Calculated properties

At the r²SCAN level, Ba3NiTe4 [Pmmm] (remark: the magnetic order is undecided) shows a largest site-resolved magnetic moment of 0.55 μ_B, a J<sub>s</sub> of 0.02 T, an abs(P(E<sub>F</sub>)) of 43 % and an E(lowest non-FM order) − E(FM) of 1 meV per magnetic atom.
At the r²SCAN level, trigonal Al<sub>2</sub>Ge<sub>2</sub>Mn [P-3m1, no. 164] shows an incompressibility of 71 GPa.
According to r²SCAN, cubic Be<sub>2</sub>C<sub>2</sub>Co<sub>4</sub>Mo<sub>3</sub>W<sub>3</sub> [F-43m, no. 216] has a magnetic moment of 0.00 μ_B/atom.
According to r²SCAN, monoclinic BLaNi [P2<sub>1</sub>/c, no. 14] has a V/N of 16.6 A^3/atom.
At the r²SCAN+rVV10 level, Zn3AlAs3 [P4/nmm] shows an enthalpy of formation of -0.16 eV/atom.
At the r²SCAN level, Zr4IrSi4 [C2/m] shows a shear modulus G of 95 GPa and a Young's modulus E of 239 GPa.
According to r²SCAN with spin-orbit coupling, cubic BiHg<sub>4</sub>LiS<sub>3</sub> [P-43m, no. 215] has a r²SCAN bandgap E<sub>g</sub> with SOC of 0.00 eV.
At the r²SCAN level, orthorhombic Ga<sub>4</sub>O<sub>3</sub> [Pbca, no. 61] shows a V/N of 15.0 A^3/atom.
According to HSE06, MnAl2O5 [C2/c] has a calculated minimum vertical gap between the valence and conduction bands of 3.26 eV, a crystal density of 4.39 g/cm3 and a formation energy with respect to competing phases of 14 meV/atom.
According to r²SCAN, MnCo3 [Immm] has an incompressibility of 182 GPa.
According to r²SCAN, tetragonal NbO<sub>4</sub>Os [P-42<sub>1</sub>m, no. 113] has an enthalpy of formation of -2.02 eV/atom.
At the r²SCAN+U level, tetragonal MnO<sub>4</sub>V [I4<sub>1</sub>md, no. 109] shows an enthalpy of formation of -2.17 eV/atom.
At the r²SCAN+rVV10 level, tetragonal CoMn<sub>2</sub>S<sub>3</sub> [P-4m2, no. 115] shows a largest site-resolved magnetic moment of 4.07 μ_B, a J<sub>s</sub> of 0.00 T and an E(lowest non-FM order) − E(FM) of -215 meV per magnetic atom.
According to r²SCAN, monoclinic N<sub>5</sub>Ta<sub>2</sub>V [C2/m, no. 12] has a calculated minimum vertical gap between the valence and conduction bands of 1.32 eV.
According to r²SCAN, trigonal C<sub>2</sub>Er<sub>2</sub>Lu [P3m1, no. 156] has a crystal density of 9.07 g/cm3, a formation energy with respect to competing phases of -6 meV/atom and a density of states at the Fermi level of 0.24 per eV per atom.
According to r²SCAN+rVV10, monoclinic Sb<sub>2</sub>V<sub>3</sub> [C2/m, no. 12] has a magnetic moment of 0.32 μ_B/atom.